Computed values

a learned potential, on a structure that the potential relaxed and DFT didn't predicts that monoclinic cesium aluminum oxide Cs3AlO3 (P21/c) has a volume of the MLFF-optimized structure without DFT optimization of 22.89 Å^3/atom, a MLFF formation energy E_form of the MLFF-optimised structure without DFT re-optimisation of -2.164 eV/atom and a ΔE_MLIP vs. competing phases (MLIP-relaxed, not DFT-relaxed) of 30 meV atom⁻¹.